First-principles data

Cr$_{6}$InP (Pm$\bar{3}$); DFT (PBEsol); density of states N(E) averaged over approximately E$_{F}$ ± 0.2 eV: 0.725 states/eV per atom; arithmetic mean of the Voigt and Reuss shear moduli: 107.6 GPa; isotropic Young's modulus in the Voigt–Reuss–Hill (VRH) scheme: 275.3 GPa; C$_{11}$: 365.4 GPa; C$_{12}$: 128.6 GPa; C$_{44}$: 101.0 GPa
Ti$_{2}$CrRh (P4/mmm); mTASK; density of states N(E) averaged over approximately E$_{F}$ ± 0.2 eV: 0.687 states/eV per atom; avg. Fermi velocity v$_{F}$: 3.531 10⁵ m/s